Relaxed structures from a DFT study of the reaction CH3CH2I* → CH3CHI* + H* on Mo(110) precovered with 8.9 Cl per nm²

They can include metastable forms and reference structures, such as a clean host or a free molecule. Learned potentials proposed many of the starting structures, and made any amorphous part.

A slab (Cl10Mo64), relaxed in rev-vdW-DF2 with the first 32 atoms held:
74
Lattice="10.9074 0 0 -3.6358 10.2836 0 0 0 27.5" pbc="T T F"
Mo 0 0 6
Mo 2.727 0 6
Mo 5.454 0 6
Mo 8.181 0 6
Mo -0.909 2.571 6
Mo 1.818 2.571 6
Mo 4.545 2.571 6
Mo 7.272 2.571 6
Mo -1.818 5.142 6
Mo 0.909 5.142 6
Mo 3.636 5.142 6
Mo 6.363 5.142 6
Mo -2.727 7.713 6
Mo 0 7.713 6
Mo 2.727 7.713 6
Mo 5.454 7.713 6
Mo 0.909 1.285 8.226
Mo 3.636 1.285 8.226
Mo 6.363 1.285 8.226
Mo 9.089 1.285 8.226
Mo 0 3.856 8.226
Mo 2.727 3.856 8.226
Mo 5.454 3.856 8.226
Mo 8.181 3.856 8.226
Mo -0.909 6.427 8.226
Mo 1.818 6.427 8.226
Mo 4.545 6.427 8.226
Mo 7.272 6.427 8.226
Mo -1.818 8.998 8.226
Mo 0.909 8.998 8.226
Mo 3.636 8.998 8.226
Mo 6.363 8.998 8.226
Mo 1.815 2.581 10.435
Mo 4.535 2.592 10.439
Mo 6.34 5.144 10.439
Mo 3.619 5.154 10.362
Mo 5.443 7.713 10.435
Mo -3.628 10.279 10.358
Mo 2.737 0.016 10.469
Mo 7.304 2.548 10.494
Mo -0.894 2.555 10.502
Mo -1.803 5.133 10.503
Mo 0.904 5.128 10.47
Mo -0.006 7.717 10.533
Mo 2.738 7.722 10.47
Mo 8.169 7.697 10.468
Mo 1.831 10.273 10.503
Mo 4.564 10.275 10.502
Mo 0.773 1.154 12.53
Mo 4.477 6.277 12.55
Mo 6.441 9.173 12.53
Mo 3.596 1.275 12.648
Mo 6.261 1.361 12.59
Mo 8.075 3.928 12.591
Mo 2.845 3.969 12.55
Mo 7.268 6.47 12.649
Mo 5.558 3.782 12.66
Mo -0.914 6.408 12.656
Mo 1.809 6.434 12.659
Mo -1.754 8.952 12.731
Mo 0.925 9.009 12.656
Mo 0.077 3.804 12.756
Mo 3.711 8.943 12.756
Mo 9.041 1.32 12.907
Cl 5.413 7.728 14.35
Cl 1.788 2.605 14.352
Cl 10.573 0.237 14.639
Cl 7.313 0.552 14.638
Cl 9.189 3.206 14.638
Cl 4.333 4.648 14.61
Cl 0.402 5.537 14.61
Cl -2.272 7.262 14.62
Cl 2.186 8.059 14.611
Cl -0.332 10.006 14.619
